DFT results

formula	space group	method	result	measured
WI4Br2	C2/m	HSE06 with spin-orbit coupling	HSE06+SOC band gap 0.06 eV; E_inv (HSE06, negative for inverted bands) 0.06 eV; topologically nontrivial band gap calculated with HSE06 0.00 eV	-
monoclinic CuNaO2	C2/m, no. 12	r2SCAN, of the electrons alone, at long wavelengths	RI 2.254; Δn 1.217	-
tetragonal Al2GaTa	I4/mmm, no. 139	DFT-r2SCAN	formation enthalpy -0.35 eV/atom	-
hexagonal Be2SrBaSi2	P-6m2, no. 187	DFT-r2SCAN	crystal density 3.62 g/cm³; cohesion energy 3.73 eV/atom; total DOS at the Fermi energy 0.316 per eV per atom	-
tetragonal BaTeI	P4/nmm, no. 129	r2SCAN+rVV10	formation enthalpy -1.75 eV/atom	-
monoclinic Ac2RaTe3S3	P21/m, no. 11	r2SCAN+rVV10	energy width ΔE of the transparent range above the lowest plasmon resonance 0.40 eV; width of the hyperbolic energy window 2.23 eV; C* (CIE L*C*h) 54; CIE 1976 lightness (L*) 80; a* (CIE 1976 L*a*b*) -7; CIELAB b* 54	-
rhombohedral Al2SbAs	R3m, no. 160	the Wannier-Mott model (on r2SCAN's masses and permittivity)	Wannier-Mott exciton radius 60.8 Å; Eb (Wannier-Mott) 0.013 eV	-
orthorhombic BeHf	Cmcm, no. 63	DFT-r2SCAN	average volume per atom 15.5 Å3/atom	-
Li9Cu4Cl7	P4/mmm	optB86b-vdW	magnetic moment 0.00 μ_B/atom	-
tetragonal HgHf	P4/mmm, no. 123	DFT-r2SCAN	crystal density 15.28 g/cm³; energy above the convex hull of competing phases 35 meV per atom; cohesion energy 3.54 eV/atom; total DOS at the Fermi energy 0.67 per eV per atom	-
NaAgSe	Pnma	r2SCAN+rVV10	crystal density 5.56 g/cm³; energy above the convex hull of competing phases -28 meV per atom; cohesion energy 3.07 eV/atom	-
hexagonal Tl7Ag3	P63mc, no. 186	a learned potential, Reuss's bound at 300 K, on a structure that the potential relaxed and DFT didn't	Reuss-averaged bulk modulus BR at 300 K (ML potential) 41.7 GPa	-
trigonal Mg2SrSb2	P-3m1, no. 164	DFT-r2SCAN	crystal density 4.15 g/cm³; energy above the convex hull of competing phases -119 meV per atom; cohesion energy 3.00 eV/atom	density 4.2 g/cm³ (Al2CaSi2 type, X-ray density)
rhombohedral GeSb2Se4	R-3m, no. 166	r2SCAN+rVV10	formation enthalpy -0.25 eV/atom	-
RuBe	Pm-3m	DFT-PBE	formation enthalpy -0.16 eV/atom	-
HgTe	F-43m	DFT-r2SCAN	magnetic moment 0.00 μ_B/atom	-